Calculations on an N atom (in N2O; bonded to N, and to C of the surface) of reacted N2O (turned into CH3N2O (with CH3 from the slab, on Si)) on CH₃-terminated Si(111) (one CH₃ per surface Si atom) (0.87 nm⁻² coverage) with r2SCAN ΔSCF on r2SCAN+rVV10 geometries (remark: not checked against measurements; other products may be lower) yield an initial-state part of the N 1s shift (relative to N bonded to N in gaseous N2O) of -1.07 eV.
Calculations on an N atom (bonded to 2 C, and to La of the surface) of intact adsorbed pyridine on hydroxylated h-La₂O₃(0001) with 10.0 OH nm⁻² (0.83 nm⁻² coverage) with r2SCAN ΔSCF on r2SCAN+rVV10 geometries (remark: not checked against measurements; one of several forms of this termination; the surface is metastable, as it has a lower form) yield an initial-state part of the N 1s shift (relative to N bonded to 2 C in gaseous pyridine) of 0.45 eV.
Calculations on an N atom (in C2H6N; bonded to 2 C, and to Ti of the surface) of the adsorbed product of the step ZrCp(NMe2)3 → Zr(C5H5)(NMe2)2* + NMe2* on bare TiN(100) (coverage 0.86 per nm²) with r2SCAN ΔSCF on r2SCAN+rVV10 geometries (remark: not checked against measurements; the program warned about the relaxation's electronic state; the product may have lower forms) yield an initial-state part of the N 1s shift (relative to N bonded to 2 C and Zr in gaseous ZrCp(NMe2)3, a mean over 3 such atoms, after adding the adsorbate-free surface's work function) of -0.23 eV.
Calculations on an N atom (in C6H18N3Sn; bonded to 2 C and Sn) of reacted Sn(NMe2)4 (split into C6H18N3Sn (on Ni and Si) and C2H6N (on Si)) on bare Pnma-NiSi(010) (shortest cell edge along b) (0.44 nm⁻² coverage) with r2SCAN ΔSCF on r2SCAN+rVV10 geometries (remark: not checked against measurements; the thin slab distorts; the surface is metastable, as it has a lower form; other products may be lower) yield an initial-state part of the N 1s shift (relative to N bonded to 2 C and Sn in gaseous Sn(NMe2)4, after adding the adsorbate-free surface's work function) of 1.17 eV.
With PBEsol ΔSCF on HSE06 geometries, we obtain for an N atom (bonded to 1 Si at 1.76 Å and 3 Ga at 1.92 to 2.02 Å; 2.0 Å from the defect's centre; 0.9 Å into the GaN from the interface) at a Ga dangling bond (backed by three N) (charge 0; spin moment 1 μB; 0.6 Å into the GaN from the interface) in a stack of SiO₂/GaN(1-100) interface (remark: atoms' shifts narrowly missed their lab check; one small model of the interface) an initial-state part of the N 1s shift (relative to the same atom without the defect) of 0.09 eV and a final-state (screening) part of the N 1s shift (relative to the same atom without the defect) of -0.15 eV.
With PBEsol ΔSCF on HSE06 geometries, we obtain for an N atom (bonded to 3 Ga at 1.84 to 1.87 Å; 2.0 Å from the defect's centre; 4.2 Å into the GaN from the interface at the Ga face (0001) of GaN) at a Ga vacancy (charge +2; spin moment 1 μB; 3.4 Å into the GaN from the interface at the Ga face (0001) of GaN) in a stack of Al₂O₃/GaN(0001) interface (remark: atoms' shifts narrowly missed their lab check; one small model of the interface; the glass has partly ordered; includes a wider rearrangement of the stack; atoms move off their sites; not converged with the cell's size) an initial-state part of the N 1s shift (relative to the mean line inside the GaN without the defect) of -1.04 eV.
Calculations on an N atom (in C6H18N3Si; bonded to 2 C and Si) of reacted SiH(NMe2)3 (split into C6H18N3Si (on Pt) and H (on Pt)) on bare Pt(111) (coverage 0.94 per nm²) with r2SCAN ΔSCF on r2SCAN+rVV10 geometries (remark: not checked against measurements; other products may be lower) yield an initial-state part of the N 1s shift (relative to N bonded to 2 C and Si in gaseous SiH(NMe2)3, after adding the adsorbate-free surface's work function) of 2.24 eV.